Computed values

compound; case; functional; remark; result
ZnO (P63mc) with Se on 2.78% of the O sites (1.2×10²¹ cm⁻³); periodic array of neutral dopants, at the undoped r2SCAN lattice, no spin-orbit coupling; LAK on r2SCAN geometries; not checked against measurements; impurity scattering potential for electrons (rms matrix element times cell volume) at q = 0.60 Å⁻¹ and 1.05 eV from the conduction band edge 43 eV Å³
c-Si (Fd-3m) at a substitutional Sb doping level of 9.2×10²⁰ cm⁻³ (atomic fraction 1.85%); neutral dopants in a periodic supercell, undoped r2SCAN lattice parameters, without SOC; TASK on r2SCAN geometries; not checked against measurements; impurity scattering potential for electrons (rms matrix element times cell volume) at q = 1.09 Å⁻¹ and 0.14 eV from the conduction band edge 29 eV Å³
InGaZnO4 (R3m) with Be on 25% of the Zn sites (3.1×10²¹ cm⁻³); crystal with Ga and Zn in separate layers, periodic array of neutral dopants, at the undoped r2SCAN lattice, no spin-orbit coupling; TASK on r2SCAN geometries; not checked against measurements; impurity scattering potential for electrons (rms matrix element times cell volume) at q = 1.12 Å⁻¹ and 2.69 eV from the conduction band edge 21 eV Å³
Bi-doped SiGe (F-43m, 2.2×10²⁰ cm⁻³, 0.926% of Si sites substituted); ordered-alloy model without spin-orbit coupling, periodic arrangement of neutral dopant atoms, undoped bulk r2SCAN cell dimensions; r2SCAN; not checked against measurements; impurity scattering potential for electrons (rms matrix element times cell volume) at q = 0.38 Å⁻¹ and 0.00 eV from the conduction band edge 57 eV Å³
P6_3mc GaN with a substitutional S_N concentration of 9.2×10²⁰ cm⁻³ (2.08% of N sites); neutral dopants in a periodic supercell, undoped r2SCAN lattice parameters, without SOC; HSE06 on r2SCAN geometries; not checked against measurements; impurity scattering potential for electrons (rms matrix element times cell volume) at q = 0.61 Å⁻¹ and 1.21 eV from the conduction band edge 44 eV Å³
SiGe (F-43m) with Sb on 6.25% of the Ge sites (1.5×10²¹ cm⁻³); ordered alloy, periodic array of neutral dopants, at the undoped r2SCAN lattice, no spin-orbit coupling; TASK on r2SCAN geometries; not checked against measurements; impurity scattering potential for electrons (rms matrix element times cell volume) at q = 1.13 Å⁻¹ and 0.07 eV from the conduction band edge 66 eV Å³
Nb-doped SnO2 (P42/mnm, 4.17% of Sn sites substituted, 1.1×10²¹ cm⁻³); neutral dopants in a periodic supercell, undoped r2SCAN lattice parameters, without SOC; TASK on r2SCAN geometries; "not checked against measurements; dopant states pin the Fermi level, so the carrier count is an estimate"; impurity scattering potential for electrons (rms matrix element times cell volume) at q = 0.65 Å⁻¹ and 1.50 eV from the conduction band edge 68 eV Å³
P6_3mc ZnO with a substitutional Ga_Zn concentration of 5.9×10²⁰ cm⁻³ (1.39% of Zn sites); neutral dopants in a periodic supercell, undoped r2SCAN lattice parameters, without SOC; LAK on r2SCAN geometries; not checked against measurements; impurity scattering potential for electrons (rms matrix element times cell volume) at q = 0.40 Å⁻¹ and 0.54 eV from the conduction band edge 79 eV Å³
bulk ZnO (P63mc) in which lanthanum occupies 2.78% of the zinc positions (impurity density 1.2×10²¹ cm⁻³); neutral dopants in a periodic supercell, undoped r2SCAN lattice parameters, without SOC; HSE06 on r2SCAN geometries; not checked against measurements; impurity scattering potential for electrons (rms matrix element times cell volume) at q = 0.60 Å⁻¹ and 1.05 eV from the conduction band edge 60 eV Å³
c-Ge (Fd-3m) at a substitutional P doping level of 3.4×10²⁰ cm⁻³ (atomic fraction 0.781%); periodic arrangement of neutral dopant atoms, undoped bulk r2SCAN cell dimensions, without spin-orbit coupling, E_CBM evaluated at L; LAK on r2SCAN geometries; not checked against measurements; impurity scattering potential for electrons (rms matrix element times cell volume) at q = 0.96 Å⁻¹ and 0.02 eV from the conduction band edge 160 eV Å³
P6_3mc ZnO with a substitutional Se_O concentration of 5.9×10²⁰ cm⁻³ (1.39% of O sites); neutral dopants in a periodic supercell, undoped r2SCAN lattice parameters, without SOC; r2SCAN; not checked against measurements; impurity scattering potential for electrons (rms matrix element times cell volume) at q = 0.40 Å⁻¹ and 0.54 eV from the conduction band edge 46 eV Å³
Ge-doped SnO2 (P42/mnm, 6.25% of Sn sites substituted, 1.7×10²¹ cm⁻³); neutral dopants in a periodic supercell, undoped r2SCAN lattice parameters, without SOC; HSE06 on r2SCAN geometries; not checked against measurements; impurity scattering potential for electrons (rms matrix element times cell volume) at q = 0.82 Å⁻¹ and 1.90 eV from the conduction band edge 5 eV Å³
SnO2 (P42/mnm) with Br on 3.12% of the O sites (1.7×10²¹ cm⁻³); periodic array of neutral dopants, at the undoped r2SCAN lattice, site symmetry m, no spin-orbit coupling; LAK on r2SCAN geometries; "not checked against measurements; another form is close in energy, and other methods may prefer it"; impurity scattering potential for electrons (rms matrix element times cell volume) at q = 0.82 Å⁻¹ and 1.90 eV from the conduction band edge 32 eV Å³
P-4m2 Si3Ge doped with 1.5×10²¹ cm⁻³ As (12.5% of the Ge sites); ordered-alloy model without spin-orbit coupling, periodic arrangement of neutral dopant atoms, undoped bulk r2SCAN cell dimensions; HSE06 on r2SCAN geometries; not checked against measurements; impurity scattering potential for electrons (rms matrix element times cell volume) at q = 1.14 Å⁻¹ and 0.20 eV from the conduction band edge 67 eV Å³
Zr-doped SnO2 (P42/mnm, 4.17% of Sn sites substituted, 1.1×10²¹ cm⁻³); neutral dopants in a periodic supercell, undoped r2SCAN lattice parameters, without SOC; HSE06 on r2SCAN geometries; not checked against measurements; impurity scattering potential for electrons (rms matrix element times cell volume) at q = 0.65 Å⁻¹ and 1.50 eV from the conduction band edge 66 eV Å³
Sn-doped SiGe (F-43m, 7.3×10²⁰ cm⁻³, 3.12% of Ge sites substituted); ordered-alloy model without spin-orbit coupling, periodic arrangement of neutral dopant atoms, undoped bulk r2SCAN cell dimensions; TASK on r2SCAN geometries; not checked against measurements; impurity scattering potential for electrons (rms matrix element times cell volume) at q = 0.57 Å⁻¹ and 0.04 eV from the conduction band edge 14 eV Å³
β-Ga2O3 (C2/m) with Nb on 4.17% of the Ga sites (1.6×10²¹ cm⁻³); periodic array of neutral dopants, site beside 6 O, at the undoped r2SCAN lattice, site symmetry m, no spin-orbit coupling; HSE06 on r2SCAN geometries; "not checked against measurements; dopant states pin the Fermi level, so the carrier count is an estimate"; impurity scattering potential for electrons (rms matrix element times cell volume) at q = 0.67 Å⁻¹ and 1.21 eV from the conduction band edge 61 eV Å³
C-doped SiGe (F-43m, 8.7×10²⁰ cm⁻³, 3.7% of Ge sites substituted); ordered-alloy model without spin-orbit coupling, periodic arrangement of neutral dopant atoms, undoped bulk r2SCAN cell dimensions; TASK on r2SCAN geometries; not checked against measurements; impurity scattering potential for electrons (rms matrix element times cell volume) at q = 1.07 Å⁻¹ and 0.12 eV from the conduction band edge 52 eV Å³
β-Ga2O3:Sc (C2/m) with [Sc] = 3.2×10²¹ cm⁻³ (8.33% of the Ga sites); neutral dopants periodically arranged on sites with 6-fold oxygen coordination, undoped lattice constants from r2SCAN, SOC omitted; HSE06 on r2SCAN geometries; not checked against measurements; impurity scattering potential for electrons (rms matrix element times cell volume) at q = 0.87 Å⁻¹ and 1.74 eV from the conduction band edge 24 eV Å³
InGaZnO4 (space group R3m) doped with 3.1×10²¹ cm⁻³ Zr on 25% of the Zn sites; crystal with separate Ga and Zn layers, neutral dopants in a periodic supercell, undoped r2SCAN lattice parameters, without SOC; r2SCAN; not checked against measurements; impurity scattering potential for electrons (rms matrix element times cell volume) at q = 1.12 Å⁻¹ and 2.69 eV from the conduction band edge 23 eV Å³
Si-doped InP (F-43m, 6.25% of In sites substituted, 1.2×10²¹ cm⁻³); periodically repeated neutral impurity, at the pure host's r2SCAN+rVV10 lattice constants, SOC not included; TASK on r2SCAN geometries; not checked against measurements; impurity scattering potential for electrons (rms matrix element times cell volume) at q = 1.07 Å⁻¹ and 0.81 eV from the conduction band edge 32 eV Å³
P6_3mc GaN with a substitutional Se_N concentration of 6.1×10²⁰ cm⁻³ (1.39% of N sites); neutral dopants in a periodic supercell, undoped r2SCAN lattice parameters, without SOC; LAK on r2SCAN geometries; not checked against measurements; impurity scattering potential for electrons (rms matrix element times cell volume) at q = 0.40 Å⁻¹ and 0.65 eV from the conduction band edge 85 eV Å³
In2O3 (cubic, Ia-3) with a substitutional Sn content of 9.5×10²⁰/cm³ (3.12% of In lattice sites); dopants: neutral and periodic, site neighbors: 6 O, lattice: undoped r2SCAN, site symmetry: -3, SOC: off; r2SCAN; "not checked against measurements; another form is close in energy, and other methods may prefer it"; impurity scattering potential for electrons (rms matrix element times cell volume) at q = 0.62 Å⁻¹ and 1.21 eV from the conduction band edge 47 eV Å³
P-doped 4H-SiC (P6₃mc, 3.0×10²¹ cm⁻³, 6.25% of Si sites substituted); periodically repeated neutral dopants, k site coordinated by 4 C, r2SCAN lattice constants of the pristine host, site symmetry 3m, no SOC; LAK on r2SCAN geometries; "not checked against measurements; another form is close in energy, and other methods may prefer it"; impurity scattering potential for electrons (rms matrix element times cell volume) at q = 1.18 Å⁻¹ and 0.00 eV from the conduction band edge 20 eV Å³
In2O3 (Ia-3) with Zr on 3.12% of the In sites (9.5×10²⁰ cm⁻³); periodic array of neutral dopants, site beside 6 O, at the undoped r2SCAN lattice, site symmetry 2, no spin-orbit coupling; LAK on r2SCAN geometries; "not checked against measurements; another form is close in energy, and other methods may prefer it"; impurity scattering potential for electrons (rms matrix element times cell volume) at q = 0.62 Å⁻¹ and 1.21 eV from the conduction band edge 40 eV Å³
SiGe (F-43m) with C on 0.926% of the Ge sites (2.2×10²⁰ cm⁻³); ordered alloy, periodic array of neutral dopants, at the undoped r2SCAN lattice, no spin-orbit coupling; r2SCAN; not checked against measurements; impurity scattering potential for electrons (rms matrix element times cell volume) at q = 0.38 Å⁻¹ and 0.00 eV from the conduction band edge 75 eV Å³
Ge (Fd-3m) with Si on 0.781% of the Ge sites (3.4×10²⁰ cm⁻³); periodic array of neutral dopants, at the undoped r2SCAN lattice, no spin-orbit coupling, conduction band edge taken at L; r2SCAN; not checked against measurements; impurity scattering potential for electrons (rms matrix element times cell volume) at q = 0.96 Å⁻¹ and 0.02 eV from the conduction band edge 15 eV Å³
Si3Ge (P-4m2) with Sn on 6.25% of the Ge sites (7.5×10²⁰ cm⁻³); ordered alloy, periodic array of neutral dopants, at the undoped r2SCAN lattice, no spin-orbit coupling; r2SCAN; not checked against measurements; impurity scattering potential for electrons (rms matrix element times cell volume) at q = 0.57 Å⁻¹ and 0.21 eV from the conduction band edge 4 eV Å³
4H polytype of SiC (P6₃mc) in which phosphorus occupies 1.56% of the carbon sites (7.6×10²⁰ dopants per cm³); neutral impurity under periodic boundary conditions, hexagonal-layer site surrounded by 4 Si, site-symmetry group 3m, cell held at the undoped r2SCAN lattice, without spin-orbit coupling; HSE06 on r2SCAN geometries; "not checked against measurements; another form is close in energy, and other methods may prefer it"; impurity scattering potential for electrons (rms matrix element times cell volume) at q = 1.18 Å⁻¹ and 0.00 eV from the conduction band edge 91 eV Å³
S-doped InP (F-43m, 7.3×10²⁰ cm⁻³, 3.7% of P sites substituted); periodically repeated neutral impurity, at the pure host's r2SCAN+rVV10 lattice constants, SOC not included; HSE06 on r2SCAN geometries; not checked against measurements; impurity scattering potential for electrons (rms matrix element times cell volume) at q = 0.62 Å⁻¹ and 0.83 eV from the conduction band edge 150 eV Å³
3C-SiC (F-43m) with Te on 6.25% of the C sites (3.0×10²¹ cm⁻³); periodic array of neutral dopants, at the undoped r2SCAN lattice, no spin-orbit coupling; TASK on r2SCAN geometries; not checked against measurements; impurity scattering potential for electrons (rms matrix element times cell volume) at q = 1.44 Å⁻¹ and 0.00 eV from the conduction band edge 200 eV Å³
Si-doped GaAs (F-43m, 6.9×10²⁰ cm⁻³, 3.12% of Ga sites substituted); neutral dopants in a periodic supercell, undoped r2SCAN lattice parameters, without SOC; LAK on r2SCAN geometries; not checked against measurements; impurity scattering potential for electrons (rms matrix element times cell volume) at q = 0.96 Å⁻¹ and 0.42 eV from the conduction band edge 77 eV Å³